Calculated properties

Within r2SCAN+rVV10 with HSE06 band edges, substitutional Sb on the Ge site (SbGe) in alpha-germanium(II) selenide (Pnma, No. 62) (remark: this method missed its lab check) is found to have a (−/+) thermodynamic transition level above the valence band edge of 1.10 eV and a (−/+) thermodynamic transition level below the conduction band edge of 0.25 eV. Within G0W0@r2SCAN + r2SCAN relaxation energies, As on Al's site in wurtzite AlN (P63mc) (remark: a charge may not be stable; the host's gap may be too narrow; not converged with the cell's size; not checked against measurements) is found to have a (−/0) thermodynamic transition level above the valence band edge of 5.03 eV and a (2−/−) thermodynamic transition level above the valence band edge of 4.90 eV. Within DD-r2SCAN, substitutional Be on the C site (BeC) in 4H-carborundum (in its lowest form at each charge) (remark: the same atoms are lower as another defect; the spin is unsure; not checked against measurements) is found to have a (−/0) thermodynamic transition level above the valence band edge of 1.90 eV, a pressure derivative of the (0/-1) level position above the valence-band maximum of 4 meV/GPa and a linear pressure coefficient of E_CBM − ε(0/-1) of -1 meV/GPa. Experimentally, SiC (phase not stated) has a defect level above the valence band of 0.6 eV (3e+17 carriers per cm³, for Be, 100 to 400 K, acceptor, electrical measurements). Interstitial N in monoclinic HfO2 (P21/c) (net spin 1 μB at charge +2 and 0 μB at charge +1) was studied in r2SCAN meta-GGA (remark: this method missed its lab check), where its (+/2+) thermodynamic transition level above the valence band edge equals 1.18 eV and its (+/2+) thermodynamic transition level below the conduction band edge equals 3.41 eV. Within r2SCAN+rVV10 + spin-orbit coupling, Sn on W's site in free-standing monolayer 2H-WS2 (remark: such values missed their lab check) is found to have a (0/+) thermodynamic transition level above the valence band edge of -0.06 eV, a (0/+) thermodynamic transition level below the conduction band edge of 1.77 eV, a Fermi-level position of the +1/0 charge-state transition, with the vacuum level as zero of -5.78 eV, a (−/0) thermodynamic transition level above the valence band edge of 0.88 eV, a (−/0) thermodynamic transition level below the conduction band edge of 0.84 eV and a Fermi-level position of the 0/-1 charge-state transition, with the vacuum level as zero of -4.85 eV. Within r2SCAN meta-GGA, a vacancy of Si in HfSiO4 (I41/amd) (net spin 1 μB at charge -3 and 0 μB at charge -4, in a metastable form at charge -4) (remark: one charge is never the lowest (negative U); this method missed its lab check) is found to have a (4−/3−) thermodynamic transition level above the valence band edge of 2.24 eV and a (4−/3−) thermodynamic transition level below the conduction band edge of 3.76 eV. An interstitial K atom (Kᵢ) in 2H-tungsten(IV) selenide (P6₃/mmc, No. 194) was studied in r2SCAN+rVV10 with HSE06 band edges + a hydrogenic model with r2SCAN's band mass (remark: a lower state may be missing), where its (0/+) thermodynamic transition level above the valence band edge equals 1.45 eV and its (0/+) thermodynamic transition level below the conduction band edge equals 0.06 eV. Substitutional Sn on the As site (SnAs) in α-diarsenic tritelluride (on the 4i site with 6 Te neighbours at a mean 2.87 Å) was studied in G0W0@r2SCAN + r2SCAN+rVV10 relaxation energies (remark: spin-orbit coupling matters here, and is left out; a charge may not be stable; not converged with the cell's size; not checked against measurements), where its (0/+) thermodynamic transition level above the valence band edge equals 0.40 eV and its (−/0) thermodynamic transition level above the valence band edge equals 0.42 eV. Within HSE06 hybrid DFT, substitutional Zn on the Si site (ZnSi) in disilicon dinitride oxide (Cmc2₁, No. 36) (net spin 3 μB at charge +1 and 2 μB at charge 0, in a metastable form at charge 0) (remark: the spin is unsure) is found to have a (0/+) thermodynamic transition level above the valence band edge of 0.55 eV and a (0/+) thermodynamic transition level below the conduction band edge of 6.04 eV. Substitutional Y on the Ge site (YGe) in alpha-quartz germanium(IV) oxide was studied in r2SCAN with HSE06 band edges (remark: not converged with the cell's size; less sure for a partly filled d or f shell; the host's gap may be too narrow; the carriers probably lie mostly on the host's atoms; this method missed its lab check), where its (+/3+) thermodynamic transition level above the valence band edge equals 1.42 eV and its (+/3+) thermodynamic transition level below the conduction band edge equals 4.07 eV. Within r2SCAN+rVV10, Sc_Mo point defect in suspended monolayer 2H-MoS₂ (remark: such values missed their lab check) is found to have a (0/+) thermodynamic transition level above the valence band edge of -0.16 eV, a (0/+) thermodynamic transition level below the conduction band edge of 1.93 eV, a Fermi-level position of the +1/0 charge-state transition, with the vacuum level as zero of -6.32 eV, a (−/0) thermodynamic transition level above the valence band edge of 0.77 eV, a (−/0) thermodynamic transition level below the conduction band edge of 1.00 eV and a Fermi-level position of the 0/-1 charge-state transition, with the vacuum level as zero of -5.39 eV. nitrogen substituting for oxygen in amorphous indium gallium zinc oxide (In:Ga:Zn = 1:1:4) (at an O site originally bonded to Zn at 1.94 Å, Zn at 1.99 Å, Zn at 2.01 Å, Zn at 2.02 Å) was studied in HSE06 hybrid DFT (remark: a learned potential made the glass; not checked against measurements, and a related check on crystals missed; one site in one model; may include the glass's own relaxation; includes a lasting rearrangement of the glass), where its (−/+) thermodynamic transition level above the valence band edge equals 1.66 eV.